Computed values

[transition-state theory on rev-vdW-DF2//r2SCAN+rVV10] clean TiN(100) surface, reaction C2H6ClSi* → CH3* + CH3ClSi* at a full inhibitor layer of dichlorodimethylsilane (bound by SiMe2Cl2 → SiC2H6Cl* + Cl*; 1.7 per nm²), 1.78 nm² of surface per supercell (remark: r2SCAN+rVV10 missed its lab check on layers' densities and losses; the products may lie far above their lowest places; with estimated vibrations): log10 of the rate constant of the reverse reaction in s⁻¹ at 250 °C = 9.4
[transition-state theory on r2SCAN+rVV10] adsorbate-free amorphous HfO2, reaction Ru(tmm)(CO)3 → RuC7H6O3* (in which its C bonds to the surface's O; Ru(tmm)(CO)3 = tricarbonyl(trimethylenemethane)ruthenium), 1.19 nm² surface unit cell, gas-phase pressure of 10 Pa (remark: this method missed its lab check on sticking probabilities; one patch of a glass that a learned potential made): log10 of the rate constant of the reverse reaction in s⁻¹ at 250 °C = 7.8
[transition-state theory on optB88-vdW//r2SCAN+rVV10] clean (0001) surface of ruthenium, reaction [C4H11O3Si]H* + Hf(NMe2)4 → [C4H11O3Si]Hf(NMe2)3* + HNMe2 (Hf(NMe2)4 = tetrakis(dimethylamido)hafnium) at a full inhibitor layer of butyltrihydroxysilane (bound by Si(nBu)(OH)3 → SiC4H11O3* + ½ H2; 5.1 per nm²), 1.57 nm² surface unit cell, gas-phase pressure of 10 Pa (remark: not checked against measurements; a product has no bond to the surface, and might desorb; an unconfirmed saddle; with estimated vibrations): log10 of the rate constant of the reverse reaction in s⁻¹ at 250 °C = 7.0
[transition-state theory on optB88-vdW//r2SCAN+rVV10] clean (110) surface of tungsten, reaction C3H7O* → C3H7* + O* at a full inhibitor layer of isopropanol (bound by iPrOH → C3H7O* + ½ H2; 4.0 per nm²), 1.48 nm² of surface per supercell (remark: r2SCAN+rVV10 missed its lab check on layers' densities and losses; a higher saddle may lie on the way; an unconfirmed saddle; an upper limit; its electronic state is in doubt; the products may lie far above their lowest places; with estimated vibrations): log10 of the rate constant of the reverse reaction in s⁻¹ at 250 °C = 1.1
[transition-state theory on r2SCAN+rVV10] clean (111) surface of copper, reaction C2H5S* → C2H5* + S* at a full inhibitor layer of diethyl disulfide (bound by Et2S2 → 2 C2H5S*; 2.7 per nm²), 1.48 nm² of surface per supercell (remark: this method missed its lab check on layers' densities and losses; the products may lie far above their lowest places; with estimated vibrations): log10 of the rate constant of the reverse reaction in s⁻¹ at 250 °C = 4.4
[transition-state theory on rev-vdW-DF2//r2SCAN+rVV10] bare Mo(110), reaction Ru(cymene)(chd) → C16H21Ru* + H* (by C-H scission; Ru(cymene)(chd) = (1,3-cyclohexadiene)(p-cymene)ruthenium), 1.12 nm² cell, gas at 10 Pa (remark: this method missed its lab check on sticking probabilities; crowded by its periodic images): log10 of the rate constant of the reverse reaction in s⁻¹ at 250 °C = 10.4, base-10 logarithm of the reactive sticking coefficient, 250 °C = 0.0